Simulation summary

CaRh4P3 in P4/mmm was studied in LDA, where its mean atomic volume equals 14.5 Å³ per atom.
Within PET-MAD-S 1.6 (machine-learned potential), Ca₃In₂Sn in Cmmm is found to have a mean atomic volume of 28.2 Å³ per atom.
Within HSE06, L12 VPd₃ (+0.8% biaxial strain parallel to (111)) (remark: not the ground state) is found to have a calculated band gap of 0.00 eV.
Within r2SCAN, K₂ThSnSe₂S₂ in P2/m is found to have a maximum zone-centre vibrational frequency of the computational cell of 266.5 cm-1 and an alloy formation enthalpy from the P2/m parent compounds K₂ThSnSe₄ and K₂ThSnS₄ of 20.97 meV per atom.
K₂VMnF₆ in Fm-3m was studied in r2SCAN, where its max. atomic spin moment ms equals 4.386 μ_B.
Within r2SCAN, KLiTlSb in R3m is found to have an average electron effective mass of 0.29 m_0.
Within optB88-vdW, Ca₂Ni₃As in R-3m is found to have an electronic density of states near the Fermi level (within about 0.2 eV) of 0.556 states/eV per atom.
Cu₂O in Pn-3m (+1.5% strain applied along the [110] axis) was studied in PBEsol, where its strain energy per atom equals 0.126 meV per atom and its σ (uniaxial, tension positive) equals 0.219 GPa.